Computed values

According to r²SCAN+rVV10, the reaction Ga (adatom) + Si (top layer) → Ga (top layer) + Si (adatom) (an adatom's exchange into the top layer) on clean strained Si(001)-(2×1), ε∥ = +3.0% (2.51 nm² cell) (remark: a bare dimer is flat rather than buckled in some state; on this stretched face a flat dimer may be lower) has a ΔZPE‡ of -0.01 eV and a difference in zero-point energy between products and reactants (products minus reactants) of 0.01 eV.